Formula & Symmetry & System & Theory & Result \\
\hline
(21$\bar{3}$0)-oriented InSn$_{4}$ surface & No. 191 & - & GGA-PBEsol & surface formation energy 0.51 J m⁻² \\
PtSiS & No. 198 & temperature: 300 & r²SCAN+rVV10 & lattice thermal conductivity along the c axis at 300 K (BTE, r2SCAN) 44.53 W/mK \\
Zr$_{3}$C$_{2}$Cl$_{2}$ & No. 194 & - & r2SCAN meta-GGA & visible light transmission (VLT) at 200 nm film thickness 0.00 %; plasmonic figure of merit −ε′/ε″ at 555 nm 0.00; optical reflectivity at a wavelength of 555 nm 31 %; difference in reflectivity between polarization directions at a wavelength of 555 nm 1 points \\
(10$\bar{1}$7)-oriented Sr$_{2}$N surface & No. 166 & - & r2SCAN meta-GGA & surface formation energy 0.45 J m⁻² \\